| crystal | case | functional | remark | electron affinity [eV] |
|---|---|---|---|---|
| GaInSe3 | sheet | GGA-PBE | - | 5.90 |
| GaInS₃ | two-dimensional (2D) nanosheet, at the lattice parameters of InGaSe₃ | GGA-PBE | doubtful | 6.40 |
| MoO₂ | two-dimensional (2D) nanosheet, strained +1% along both in-plane axes | RPBE | - | 5.81 |
| Bi₂CdTe₄ | two-dimensional (2D) nanosheet | GGA-PBEsol | - | 4.43 |